Simulation summary

According to r2SCAN ΔSCF, a Zn atom (neighbours O at 2.04, 2.07, 2.08 and 2.11 Å; H at 1.71 Å; nearest metal Zn at 2.66 Å; 1.71 Å from the defect) at interstitial H (charge -1; as H on metal; nearest metals Zn at 1.7 Å, In at 1.9 Å, Zn at 2.4 Å, In at 3.1 Å and Ga at 3.5 Å) in amorphous InGaZnO4 (remark: not checked against measurements; a learned potential made the glass; usually not the lowest form at this charge; without the cell's charged background, about 0.2 eV higher per unit of positive charge) has an EB(Zn 2p) − ⟨EB(Zn 2p, defect-free film)⟩ of -0.10 eV.